Simulation summary

TiFePd2 (I4/mmm) | WC (remark: doubtful) | volume: 14.0 Å³ per atom